Simulation summary

| crystal | space group | system | theory | remark | result |
|---|---|---|---|---|---|
| Ho2Zn17 | R-3m | (0001) surface, ending in Zn over 3 Zn | DFT (r2SCAN) | - | work function Φ 4.42 eV |
| rock-salt magnesium sulfide | Fm-3m | (110) face, top layer MgS, then MgS, from the bulk band edges | DFT (r2SCAN) | - | electron affinity χ 2.28 eV |
| LaPd5Si2 | Immm | (011) surface, ending in La over Pd and, on the other side, ending in Pd over Si | DFT (r2SCAN) | - | average surface energy 1.66 J/m²; azimuthally averaged mean surface stress (tensile > 0) 1.4 N/m |
| ZrRhGe | Pnma | (100) face, top layer Zr, then Rh | DFT (r2SCAN) | - | work function Φ 2.79 eV |
| SrCaF4 | R-3m | (0001) face, top layer F, then Ca, from the bulk band edges | hybrid DFT (HSE06) | - | electron affinity χ 0.43 eV |
| α-lanthanum sulfide | - | missing lanthanum atom (v_La), 4c lattice site at (0.14, 0.25, 0.2) in reduced coordinates | hybrid DFT (HSE06) | - | (+/−) defect level above the top of the valence band 0.84 eV; (+/−) defect level below the bottom of the conduction band 0.89 eV; (−/3−) defect level above the top of the valence band 0.96 eV; (−/3−) defect level below the bottom of the conduction band 0.76 eV |
| HfO2 | Pca21 | La on Hf's site next to Si on Hf's site | PBE0 | the host may rearrange around La_Hf–Si_Hf(+2); the host may rearrange around La_Hf(+1) | binding energy Eb (positive means attraction) for (La_Hf-Si_Hf)²⁺ from La_Hf⁺ + Si_Hf⁺ 0.51 eV |
| germanium-I | - | complex of a substitutional phosphorus impurity and a substitutional phosphorus impurity (P_Ge–P_Ge) | hybrid DFT (HSE06) | shallow levels aren't counted | upper limit of the stable charge-state range 2 e; minimum stable defect charge q 0 e |
| Mg2C3 | C2/m | (20-1) surface, ending in C over Mg, C and Mg, from the bulk band edges | hybrid DFT (HSE06) | - | ionization potential 4.38 eV |
| breyite (calcium metasilicate) | P-1 | hydrogen interstitial (H_i) | DD-RSH-CAM | - | (+/−) defect level above the top of the valence band 6.09 eV; (+/−) defect level below the bottom of the conduction band 2.78 eV |
| LaCuZr2N4 | Cmcm | (001) face, top layer a half layer of LaCuN, then N, from the bulk band edges | DFT (r2SCAN) | - | electron affinity χ 2.74 eV |
| BaSc2Te4 | Pnma | - | r²SCAN+rVV10 with HSE06 band edges | - | Fermi-level limit for hole doping measured upward from the top of the valence band -0.74 eV; n-type Fermi-level limit below the conduction band edge -0.58 eV |
| thorium nitride fluoride (ThNF) | R-3m | missing fluorine atom (v_F) | r²SCAN with HSE06 band edges | - | number of unpaired spins in charge state +1 0.00; number of unpaired spins in charge state 0 1; number of unpaired spins in charge state -1 0.00 |
| Bi3AsSe3 | P21/m | (001) face, top layer Se, then BiAs, from the bulk band edges | r²SCAN+rVV10 | - | ionization potential 4.83 eV |
| Na8SnSb4 | Fd-3m | neutral missing tin atom (v_Sn), Sn-rich regime | r²SCAN+rVV10 | ends as Sb on Sn's site beside a vacancy of Sb | unrelaxed defect formation energy 3.06 eV |
| BiIn2AlSe6 | C2/c | - | r²SCAN+rVV10 | - | E_exfol 15.9 meV Å⁻²; E_exf 77 meV per atom; exfoliation energy of the unrelaxed monolayer 23.7 meV Å⁻² |
| magnesium silicon phosphide (MgSiP2) | Pna21 | silicon self-interstitial (Si_i) | r²SCAN with HSE06 band edges | - | number of unpaired spins in charge state +2 0.00; number of unpaired spins in charge state +1 1; number of unpaired spins in charge state 0 0.00; number of unpaired spins in charge state -1 1; number of unpaired spins in charge state -2 0.00 |
| In4Sb3Se | I-42m | (101) face, top layer Se, then In | r²SCAN+rVV10 | - | work function Φ 4.56 eV |
| GeIrSe | P21 | arsenic substituting for selenium (As_Se), 2a (0.15, 0.75, 0.62) | hybrid DFT (HSE06) | - | (0/−) defect level above the top of the valence band 0.01 eV; (0/−) defect level below the bottom of the conduction band 1.34 eV |
| BaYGa | Cmcm | - | r²SCAN+rVV10 | - | ΔEf -0.41 eV per atom |
| Ba5Cr5O14 | P-3m1 | (10-10) face, top layer O (out of Ba2CrO2), then Ba2CrO (out of Ba2CrO2) and O | DFT (r2SCAN) | - | tensile surface stress τ averaged over in-plane directions 0.6 N/m |
| La3Al11 | Immm | (100) face, top layer La3Al11, then La3Al11 | DFT (r2SCAN) | - | work function Φ 3.77 eV |
| dysprosium hexacyanocobaltate (DyCo(CN)6) | P63/mmc | (0001) face, top layer a half layer of Co, then 3 C, from the bulk band edges | DFT (r2SCAN) | 4f levels left out | ionization potential 7.49 eV |
| Ba2SrWO6 | R-3 | - | DFT (r2SCAN) | - | V/N 15.8 Å³ per atom |